Computed values

When Si on As's site in zinc-blende GaAs (F-43m) (charge -1, no free-carrier scattering, 1e20 defects/cm³) is calculated with HSE06 (partly with r2SCAN force constants) + T-matrix and Boltzmann transport (remark: the same calculation in r2SCAN missed its lab check on dopants that give free carriers; the defect's scattering is probably a little low), the mean phonon-defect scattering rate τ⁻¹ at a frequency of 0.5 THz is 0.0054 ns⁻¹, the mean phonon-defect scattering rate τ⁻¹ at a frequency of 1 THz is 0.096 ns⁻¹, the mean phonon-defect scattering rate τ⁻¹ at a frequency of 1.5 THz is 0.65 ns⁻¹, the mean phonon-defect scattering rate τ⁻¹ at a frequency of 2 THz is 5.5 ns⁻¹, the mean phonon-defect scattering rate τ⁻¹ at a frequency of 3 THz is 20 ns⁻¹ and the mean phonon-defect scattering rate τ⁻¹ at a frequency of 4 THz is 5.1 ns⁻¹.